Computed values

Task: estimate the HSE result for a substitutional Ta impurity at the Ca site (TaCa) in CaPd2Ga3 intermetallic (space group P6/mmm, hexagonal) (1 in every 6 substituted).
Answer: average DOS within approximately ±0.4 eV of the Fermi level 0.317 states/eV per atom